Calculations on K2UCl4F2 in P-1 with r2SCAN+U yield a volume magnetization μ_0M of 0.10 T.

With DFT-r2SCAN, we obtain for V8Cr2Mn in C2/m a volume magnetization μ_0M of 0.16 T and a spin polarisation at the Fermi level of 0.0 %.

Calculations on monoclinic Ta2CoP in P21/m with DFT-r2SCAN yield a volume magnetization μ_0M of 0.093 T and a spin polarisation at the Fermi level of 10 %.

When La0.75Ca0.25MnO3 (alloy, orthorhombic, Pnma) is measured, the saturation magnetisation is 0.6364 T. With r2SCAN+U, we obtain for monoclinic CaLa3Mn4O12 in Pm a volume magnetization μ_0M of 0.75 T and a spin polarisation at the Fermi level of 100 %.

Calculations on tetragonal Fe2Pt9Ag in P4/mmm with DFT-r2SCAN yield a volume magnetization μ_0M of 0.63 T and a spin polarisation at the Fermi level of -4 %.

With DFT-r2SCAN, we obtain for cubic TaNiIrAl in F-43m a volume magnetization μ_0M of 0.19 T and a spin polarisation at the Fermi level of -35 %.

With DFT-r2SCAN, we obtain for trigonal Sr3Ni2Zn2As4 in P-3m1 a volume magnetization μ_0M of 0.026 T and a spin polarisation at the Fermi level of -58 %.

Calculations on La2RuAl in Cm with DFT-r2SCAN yield a volume magnetization μ_0M of 0.052 T and a spin polarisation at the Fermi level of 0.0 %.

With DFT-r2SCAN, we obtain for trigonal FeCoGa in P-3m1 a volume magnetization μ_0M of 1.27 T and a spin polarisation at the Fermi level of -21 %.

Calculations on Ti4O3N in Pm-3m with DFT-r2SCAN yield a volume magnetization μ_0M of 0.038 T and a spin polarisation at the Fermi level of -1 %.

Calculations on tetragonal Sc5Ni2Sn in I4/mcm with DFT-r2SCAN yield a volume magnetization μ_0M of 0.024 T and a spin polarisation at the Fermi level of 19 %.

With DFT-r2SCAN, we obtain for monoclinic Ba2GdTaO6 (barium gadolinium tantalate) in C2/m a volume magnetization μ_0M of 0.53 T.